DFT results

When Sb2Te3Se2 (Cm, #8) is calculated with LDA (remark: doubtful: the cell and its end members may not have kept one structure), the enthalpy of mixing ΔH_mix from the C2/m end members Sb2Te5 and Sb2Se5 is 18.10 meV atom⁻¹.